First-principles data

Calculations on defect chalcopyrite ZnGa2S4 (I-4) (temperature: 300, doping: 19) with DFT (r2SCAN) yield a conductivity mass with 10¹⁹ electrons per cm³ at 300 K of 0.27 mₑ, a complexity factor with 10¹⁹ electrons per cm³ at 300 K of 0.9, a peak power factor with electrons at 300 K for 10 fs along the best axis of 2.1 μW/(cm K²), a conductivity mass with 10¹⁹ holes per cm³ at 300 K of 1.09 mₑ, a complexity factor with 10¹⁹ holes per cm³ at 300 K of 6.3 and a peak power factor with holes at 300 K for 10 fs along the best axis of 28.1 μW/(cm K²).